Calculated properties

DFT-r2SCAN predicts that A15 Nb3Te(111) surface (terminated by a half layer of Nb over Te) has a half the trace of the surface stress tensor (tensile positive) of 1.8 N/m. r2SCAN+rVV10 gives the (0001) surface of CsGdS2 (space group R-3m) (ending in half a plane of Cs over S) a half the trace of the surface stress tensor (tensile positive) of 0.2 N/m. DFT-r2SCAN predicts that the (010) surface of TaB (space group Cmcm) (ending in B over Ta) has a half the trace of the surface stress tensor (tensile positive) of 3.1 N/m. DFT-r2SCAN predicts that Mg6Ir(111) surface (space group Cmcm) (terminated by Mg over Mg, Mg, Mg and Ir) has a half the trace of the surface stress tensor (tensile positive) of 0.5 N/m. DFT-r2SCAN gives CaNi5Si2(011) surface (space group Immm) (terminated by a half layer of Ca over Ni) a half the trace of the surface stress tensor (tensile positive) of 1.5 N/m. DFT-r2SCAN predicts that ThIr2Si2(100) surface (space group P4/nmm) (terminated by ThIr2Si2 over ThIr2Si2) has a half the trace of the surface stress tensor (tensile positive) of 2.9 N/m. DFT-r2SCAN gives Zr10Ga6N(0001) surface (space group P-31m) (terminated by a half layer of Zr over 3 Ga) a half the trace of the surface stress tensor (tensile positive) of 1.0 N/m. DFT-r2SCAN gives the (0001) surface of ScS (scandium monosulfide) (space group P63/mmc) (terminated by a half layer of S over Sc) a half the trace of the surface stress tensor (tensile positive) of 0.9 N/m.